First-principles data

the aqueous equilibrium [Hf(OH)6]²⁻ + C4H6O6 ⇌ [Hf(C4H3O6)(OH)3(H2O)]²⁻ + 2 H2O, ligand, in any protonation state: L-tartrate | PBE0-D3(BJ)/SMD//B3LYP-D4 with no outer waters (remark: not checked against measurements, and ωB97M-V/SMD's mean absolute error on binding constants is 8.1 log units) | log K value for the reaction at 25 °C: 24.4
the aqueous equilibrium [Zr(OH)2(H2O)6]²⁺ + C2H4O2 ⇌ [Zr(C2H3O2)(OH)(H2O)6]²⁺ + H2O, ligand, in any protonation state: acetate | PBE0-D3(BJ)/SMD//B3LYP-D4 with no outer waters (remark: not checked against measurements, and ωB97M-V/SMD's mean absolute error on binding constants is 8.1 log units) | log K value for the reaction at 25 °C: 1.9
reaction [Si(OH)4] + C6H6O3 ⇌ [Si(C6H5O3)(OH)3] + H2O in aqueous solution, ligand, in any protonation state: maltolate | PBE0-D3(BJ)/SMD//B3LYP-D4 with 12 explicit outer waters (remark: not checked against measurements, and ωB97M-V/SMD's mean absolute error on binding constants is 1.8 log units) | log K value for the reaction at 25 °C: -2.6
the aqueous equilibrium [ReO3F(H2O)2] + HF ⇌ [ReO2F2(OH)(H2O)] + H2O | ωB97M-V/SMD//B3LYP-D4 with no outer waters (remark: not checked against measurements, and ωB97M-V/SMD's mean absolute error on binding constants is 8.1 log units) | log K value for the reaction at 25 °C: -1.7 | standard Gibbs free energy change for the reaction at 25 °C: 9.6 kJ/mol
reaction of [AsO2(OH)2]⁻ with C2H4O2 in water to give [AsO2(C2H3O2)(OH)]⁻ and H2O, ligand, in any protonation state: acetate | PBE0-D3(BJ)/SMD//B3LYP-D4 with no outer waters (remark: not checked against measurements, and ωB97M-V/SMD's mean absolute error on binding constants is 8.1 log units) | log K value for the reaction at 25 °C: -4.1
the aqueous equilibrium [WO2(O2)(OH)]⁻ + H2O2 ⇌ [WO(O2)2(OH)(H2O)]⁻, ligand, in any protonation state: peroxide | ωB97M-V/SMD//B3LYP-D4 with 12 explicit outer waters plus a DLPNO-CCSD(T) correction found without them (remark: not checked against measurements, and ωB97M-V/SMD's mean absolute error on binding constants is 1.8 log units) | log K value for the reaction at 25 °C: 9.4
reaction [Hf(OH)6]²⁻ + C2H2O4 ⇌ [Hf(C2O4)(OH)4]²⁻ + 2 H2O in aqueous solution, ligand, in any protonation state: oxalate | PBE0-D3(BJ)/SMD//B3LYP-D4 with no outer waters (remark: not checked against measurements, and ωB97M-V/SMD's mean absolute error on binding constants is 8.1 log units) | log K value for the reaction at 25 °C: 27.5
complexation of aqueous TeF(OH)3(H2O) by HF to form TeF2(OH)2 plus 2 H2O | ωB97M-V/SMD//B3LYP-D4 with no outer waters (remark: not checked against measurements, and ωB97M-V/SMD's mean absolute error on binding constants is 8.1 log units) | log K value for the reaction at 25 °C: 8.3 | standard Gibbs free energy change for the reaction at 25 °C: -47.3 kJ/mol
complexation of aqueous Zr(OH)4(H2O)2 by C2H5NO2 to form Zr(C2H4NO2)(OH)3(H2O) plus 2 H2O, ligand, in any protonation state: acetohydroxamate | ωB97M-V/SMD//B3LYP-D4 with 12 explicit outer waters plus a DLPNO-CCSD(T) correction found without them (remark: not checked against measurements, and ωB97M-V/SMD's mean absolute error on binding constants is 1.8 log units) | log K value for the reaction at 25 °C: 8.5
the aqueous equilibrium [TiO(OH)4]²⁻ + C2H5NO2 ⇌ [TiO(C2H4NO2)(OH)3(H2O)]²⁻, ligand, in any protonation state: glycinate | LC-ωPBE-D3(BJ)/SMD//B3LYP-D4 with no outer waters (remark: not checked against measurements, and ωB97M-V/SMD's mean absolute error on binding constants is 8.1 log units) | log K value for the reaction at 25 °C: 2.5
reaction of [Sb(OH)4]⁻ with C3H4O4 in water to give [Sb(C3H2O4)(OH)2(H2O)]⁻ and H2O, ligand, in any protonation state: malonate | r2SCAN-D4/SMD//B3LYP-D4 with 12 explicit outer waters (remark: not checked against measurements, and ωB97M-V/SMD's mean absolute error on binding constants is 1.8 log units) | log K value for the reaction at 25 °C: 6.5
reaction [NbO(O2)(OH)(H2O)3] + H2O2 ⇌ [Nb(O2)2(OH)(H2O)3] + H2O in aqueous solution, ligand, in any protonation state: peroxide | DLPNO-CCSD(T)/CBS//B3LYP-D4 plus ωB97M-V/SMD solvation with no outer waters (remark: not checked against measurements, and ωB97M-V/SMD's mean absolute error on binding constants is 8.1 log units) | log K value for the reaction at 25 °C: 2.7
the aqueous equilibrium [Zr(OH)4(H2O)2] + C4H6O6 ⇌ [Zr(C4H3O6)(OH)(H2O)3] + 2 H2O, ligand, in any protonation state: L-tartrate | ωB97M-V/C-PCM//B3LYP-D4 with no outer waters (remark: not checked against measurements, and ωB97M-V/SMD's mean absolute error on binding constants is 8.1 log units) | log K value for the reaction at 25 °C: 10.5
aqueous equilibrium [TaO(OH)4(H2O)]⁻ + C6H6O2 ⇌ [TaO(C6H4O2)(OH)2(H2O)]⁻ + 2 H2O, ligand, in any protonation state: catecholate | ωB97M-V/SMD//B3LYP-D4 with no outer waters (remark: not checked against measurements, and ωB97M-V/SMD's mean absolute error on binding constants is 8.1 log units) | log K value for the reaction at 25 °C: 9.0 | standard Gibbs free energy change for the reaction at 25 °C: -51.3 kJ/mol
aqueous equilibrium [AsO2(OH)2]⁻ + C2H2O4 ⇌ [As(C2O4)(OH)4]⁻, ligand, in any protonation state: oxalate | r2SCAN-D4/SMD//B3LYP-D4 with 12 explicit outer waters (remark: not checked against measurements, and ωB97M-V/SMD's mean absolute error on binding constants is 1.8 log units) | log K value for the reaction at 25 °C: -0.3
the aqueous equilibrium [Sb(OH)3] + C2H4O2 ⇌ [Sb(C2H3O2)(OH)2(H2O)], ligand, in any protonation state: acetate | PBE0-D3(BJ)/SMD//B3LYP-D4 with no outer waters (remark: not checked against measurements, and ωB97M-V/SMD's mean absolute error on binding constants is 8.1 log units) | log K value for the reaction at 25 °C: -1.8
aqueous equilibrium [SiO(OH)3]⁻ + C2H5NO2 ⇌ [Si(C2H4NO2)(OH)4]⁻, ligand, in any protonation state: glycinate | ωB97M-V/SMD//B3LYP-D4 with 12 explicit outer waters plus a DLPNO-CCSD(T) correction found without them (remark: not checked against measurements, and ωB97M-V/SMD's mean absolute error on binding constants is 1.8 log units) | log K value for the reaction at 25 °C: -7.4
aqueous equilibrium [TeCl3(OH)(H2O)] + Cl⁻ + H⁺ ⇌ [TeCl4(H2O)2] | ωB97M-V/C-PCM//B3LYP-D4 with no outer waters and a literature proton hydration energy (remark: not checked against measurements, and ωB97M-V/SMD's mean absolute error on binding constants is 8.1 log units) | log K value for the reaction at 25 °C: -6.4
complexation of aqueous Ti(OH)4(H2O)2 by C5H8O2 to form Ti(C5H7O2)(OH)3(H2O) plus 2 H2O, ligand, in any protonation state: acetylacetonate | ωB97M-V/C-PCM//B3LYP-D4 with no outer waters (remark: not checked against measurements, and ωB97M-V/SMD's mean absolute error on binding constants is 8.1 log units) | log K value for the reaction at 25 °C: 8.7
aqueous equilibrium [SiO(OH)3]⁻ + HF ⇌ [SiF(OH)4]⁻ | ωB97M-V/SMD//B3LYP-D4 with 12 explicit outer waters plus a DLPNO-CCSD(T) correction found without them (remark: not checked against measurements, and ωB97M-V/SMD's mean absolute error on binding constants is 1.8 log units) | log K value for the reaction at 25 °C: 3.2
reaction [Ta(C6H4O2)(OH)3(H2O)] + C6H6O2 ⇌ [Ta(C6H4O2)2(OH)(H2O)2] + H2O in aqueous solution, ligand, in any protonation state: catecholate | PBE0-D3(BJ)/SMD//B3LYP-D4 with no outer waters (remark: not checked against measurements, and ωB97M-V/SMD's mean absolute error on binding constants is 8.1 log units) | log K value for the reaction at 25 °C: -1.4
reaction [Hf(OH)2(H2O)6]²⁺ + H4SiO4 ⇌ [Hf(H3SiO4)(OH)(H2O)5]²⁺ + 2 H2O in aqueous solution, ligand, in any protonation state: silicate | ωB97M-V/SMD//B3LYP-D4 with no outer waters (remark: not checked against measurements, and ωB97M-V/SMD's mean absolute error on binding constants is 8.1 log units) | log K value for the reaction at 25 °C: 4.4 | standard Gibbs free energy change for the reaction at 25 °C: -25.4 kJ/mol
reaction of [NbO(OH)4(H2O)]⁻ with HF in water to give [NbOF(OH)3(H2O)]⁻ and H2O | ωB97M-V/SMD//B3LYP-D4 with 12 explicit outer waters plus a DLPNO-CCSD(T) correction found without them (remark: not checked against measurements, and ωB97M-V/SMD's mean absolute error on binding constants is 1.8 log units) | log K value for the reaction at 25 °C: 5.4
formation of [MoO2(H2PO4)(OH)(H2O)2] from [MoO2(OH)2(H2O)] and H3PO4 in aqueous solution, ligand, in any protonation state: phosphate | LC-ωPBE-D3(BJ)/SMD//B3LYP-D4 with no outer waters (remark: not checked against measurements, and ωB97M-V/SMD's mean absolute error on binding constants is 8.1 log units) | log K value for the reaction at 25 °C: 1.6
reaction [SiO2(OH)2]²⁻ + C2H6O2 ⇌ [SiO2(C2H5O2)(OH)]²⁻ + H2O in aqueous solution, ligand, in any protonation state: ethylene glycol | LC-ωPBE-D3(BJ)/SMD//B3LYP-D4 with no outer waters (remark: not checked against measurements, and ωB97M-V/SMD's mean absolute error on binding constants is 8.1 log units) | log K value for the reaction at 25 °C: 1.7
reaction [SiO2(OH)2]²⁻ + C4H6O6 ⇌ [Si(C4H3O6)(OH)3]²⁻ + H2O in aqueous solution, ligand, in any protonation state: L-tartrate | r2SCAN-D4/SMD//B3LYP-D4 with 12 explicit outer waters (remark: not checked against measurements, and ωB97M-V/SMD's mean absolute error on binding constants is 1.8 log units) | log K value for the reaction at 25 °C: 14.3
the aqueous equilibrium [MoO3(OH)]⁻ + C6H6O2 ⇌ [MoO2(C6H4O2)(OH)(H2O)]⁻, ligand, in any protonation state: catecholate | ωB97M-V/SMD//B3LYP-D4 with 12 explicit outer waters (remark: not checked against measurements, and ωB97M-V/SMD's mean absolute error on binding constants is 1.8 log units) | log K value for the reaction at 25 °C: 0.1 | standard Gibbs free energy change for the reaction at 25 °C: -0.7 kJ/mol
complexation of aqueous Ti(OH)4(H2O)2 by NH2OH to form Ti(NH2O)(OH)3(H2O) plus 2 H2O, ligand, in any protonation state: hydroxylamine | r2SCAN-D4/SMD//B3LYP-D4 with 12 explicit outer waters (remark: not checked against measurements, and ωB97M-V/SMD's mean absolute error on binding constants is 1.8 log units) | log K value for the reaction at 25 °C: 6.1
[Zr(OH)2(H2O)6]²⁺(aq) + HF(aq) ⇌ [ZrF(OH)(H2O)6]²⁺(aq) + H2O | r2SCAN-D4/SMD//B3LYP-D4 with no outer waters (remark: not checked against measurements, and ωB97M-V/SMD's mean absolute error on binding constants is 8.1 log units) | log K value for the reaction at 25 °C: 10.5
complexation of aqueous Sn(OH)4(H2O)2 by C6H6O2 to form Sn(C6H4O2)(OH)2(H2O)2 plus 2 H2O, ligand, in any protonation state: catecholate | ωB97M-V/SMD//B3LYP-D4 with 12 explicit outer waters plus a DLPNO-CCSD(T) correction found without them (remark: not checked against measurements, and ωB97M-V/SMD's mean absolute error on binding constants is 1.8 log units) | log K value for the reaction at 25 °C: 6.8
the aqueous equilibrium [Ge(C2H3O2)(OH)3(H2O)] + C2H4O2 ⇌ [Ge(C2H3O2)(C2H4O2)(OH)3] + H2O, ligand, in any protonation state: acetate | r2SCAN-D4/SMD//B3LYP-D4 with no outer waters (remark: not checked against measurements, and ωB97M-V/SMD's mean absolute error on binding constants is 8.1 log units) | log K value for the reaction at 25 °C: 0.4
the aqueous equilibrium [Sn(OH)4(H2O)2] + H2O2 ⇌ [Sn(HO2)(OH)3(H2O)2] + H2O, ligand, in any protonation state: peroxide | PBE0-D3(BJ)/SMD//B3LYP-D4 with no outer waters (remark: not checked against measurements, and ωB97M-V/SMD's mean absolute error on binding constants is 8.1 log units) | log K value for the reaction at 25 °C: -0.9